Simulation summary

[r2SCAN meta-GGA] ordered AuAlSe1.5Te0.5 [C2], under 4 GPa pressure: a = 11.56 angstrom, cell parameter along the b axis = 6.147 angstrom, c = 5.919 angstrom, mass per unit volume = 7.272 g/cm^3, mean distance to the closest neighbouring atom = 2.433 angstrom, shortest bond length from Se to its first coordination sphere = 2.380 angstrom
[HSE06 hybrid DFT] ordered In0.25Ga0.75P0.25As0.75 [Pmm2]: a = 4.055 angstrom, cell parameter along the b axis = 8.101 angstrom, c = 5.742 angstrom, mass per unit volume = 5.103 g/cm^3, mean distance to the closest neighbouring atom = 2.437 angstrom, mean As–neighbor distance (4 nearest neighbors) = 2.493 angstrom
[r2SCAN meta-GGA] MgB2GeO6 [R-3]: a = 4.573 angstrom, c = 14.40 angstrom, mass per unit volume = 4.097 g/cm^3, mean distance to the closest neighbouring atom = 1.502 angstrom, shortest bond length from B to its first coordination sphere = 1.376 angstrom, maximum first-shell bond length around boron = 1.376 angstrom
[DFT (PBEsol)] NiPt4 [C2/m]: a = 4.725 angstrom, cell parameter along the b axis = 2.735 angstrom, c = 11.14 angstrom, mass per unit volume = 19.54 g/cm^3, mean distance to the closest neighbouring atom = 2.633 angstrom, mean Ni–neighbor distance (12 nearest neighbors) = 2.650 angstrom